crystalline Au₃W/Al₂O₃ | r2SCAN with HSE06 band edges (remark: a learned potential made the glass; doubtful) | hole barrier height 3.826 eV
Hf-terminated SrHfO₃(010) with a Ru(0001) overlayer | r2SCAN+rVV10 (remark: this method failed a lab check: a work of adhesion's change between two substrates) | work of separation 1.68 J/m2 | metal–substrate work of adhesion Wa (not exceeding 2σ_metal) 1.68 J/m2 | Young–Dupré contact angle 119 °
Pm-3m LaSn3(110) on F-43m CdS(110) | r2SCAN+rVV10 (remark: this method failed a lab check: work of separation) | work of separation 0.94 J/m2
Ga in place of Si at the interface of TiSi(101) on Si(001), 1.69×10¹⁴ per cm² | r2SCAN (remark: a nearly equal site gives another shift; an idealized interface; this method failed its lab check) | energy change on moving the impurity from the main interface site to a substitutional site in the silicon interior 0.92 eV | E(Si site, 7th Si atomic layer) − E(main interface site) 0.86 eV | dopant energy on the Si lattice site in the third Si atomic layer from the interface, relative to the primary interface site 0.54 eV | energy difference ΔE for Si-site substitution in the first Si atomic layer, measured from the main interface site 0.00 eV | ΔE vs. main interface site (Si site, TiSi atomic layer 1) 0.06 eV | energy change on moving the impurity from the main interface site to the Si site in the bulk of TiSi 0.69 eV
P-62m Pd2Si(10-10) on R-3m CaCN2(11-20) | r2SCAN+rVV10 with HSE06 band edges (remark: this method failed a lab check: a barrier's change between two metals on one substrate) | electron barrier height 2.38 eV | hole barrier height 2.47 eV
Nb₃Au(100) (Pm-3n)/La₂SiO₅(100) (P2₁/c) interface | r2SCAN+rVV10 with HSE06 band edges (remark: this method failed a lab check: a barrier's change between two metals on one substrate) | electron barrier height 2.39 eV | hole barrier height 3.86 eV
Pt(111) on Bi2O3(010) (bismite structure) | r2SCAN+rVV10 (remark: this method failed a lab check: a work of adhesion's change between two substrates) | work of separation 1.01 J/m2 | metal–substrate work of adhesion Wa (not exceeding 2σ_metal) 1.01 J/m2 | Young–Dupré contact angle 121 °
Fd-3m PrPt2(100) on R-3m CdCN2(01-12) | r2SCAN+rVV10 with HSE06 band edges (remark: this method failed a lab check: a barrier's change between two metals on one substrate; 4f levels left out) | electron barrier height 1.94 eV | hole barrier height 1.66 eV
Sn(100) on N-ended Ta2N(−12−11) (ε-Fe2N structure) | r2SCAN+rVV10 | work of separation 1.83 J/m2 | Young–Dupré contact angle 0 ° | interface spacing 1.80 Å
β-In0.25Ga1.75O3/β-Al1.25In0.5Ga0.25O3 on β-Al1.25In0.5Ga0.25O3(001) | a dielectric-dependent hybrid + spin-orbit coupling | electron barrier from β-In₀.₂₅Ga₁.₇₅O₃ into β-Al₁.₂₅In₀.₅Ga₀.₂₅O₃ 0.563 eV | calculated energy gap of β-In₀.₂₅Ga₁.₇₅O₃ 4.827 eV | calculated energy gap of β-Al₁.₂₅In₀.₅Ga₀.₂₅O₃ 5.581 eV
P63/mmc Ru(10-10) on F-43m HoNiSb(110) | r2SCAN+rVV10 with HSE06 band edges (remark: this method failed a lab check: a barrier's change between two metals on one substrate; 4f levels left out) | electron barrier height 0.25 eV | hole barrier height 0.17 eV
P6422 TaSi2(0001) on P4/nmm LaSF(001) | r2SCAN+rVV10 with HSE06 band edges (remark: this method failed a lab check: a barrier's change between two metals on one substrate) | electron barrier height 0.01 eV | hole barrier height 2.34 eV
AlInP₂(112) (P-4m2) [zincblende (110)] grown on ZnSiAs₂(110) (I-42d), fit 3 | r2SCAN+rVV10 (remark: not checked against measurements) | hole barrier from AlInP₂ into ZnSiAs₂ -0.46 eV | electron barrier from ZnSiAs₂ into AlInP₂ 0.02 eV
N-doped Y₃Si₅(0001)/Si(111) interface (N on Si site), at a coverage of 1.3 × 10¹⁴ atoms cm⁻² | HSE06 (remark: another sort of site lies lower; a lone dopant may differ; an idealized interface; the same calculation in r2SCAN failed its lab check) | energy change on moving the impurity from the main interface site to a substitutional site in the silicon interior 1.85 eV | dopant energy on the Si lattice site in the third Si atomic layer from the interface, relative to the primary interface site 1.46 eV | ΔE (main interface site → interfacial interstitial site) -1.04 eV | E(X_Si, interface) − E(X, main interface site) 0.00 eV | energy change on moving the impurity from the main interface site to the Si site in the bulk of Y₃Si₅ 0.90 eV
LiOH(001) (P4/nmm) grown on HfO₂(001) (P4₂/nmc) | r2SCAN+rVV10 | work of separation 0.74 J/m2 | shortest interatomic distance across the interface 1.67 Å | interfacial dipole -3.55 eV
Hf₃Te₂(001) (I4/mmm) grown on ZnGeO₃(0001) (R-3) | r2SCAN+rVV10 | shortest interatomic distance across the interface 2.83 Å | interfacial dipole -0.61 eV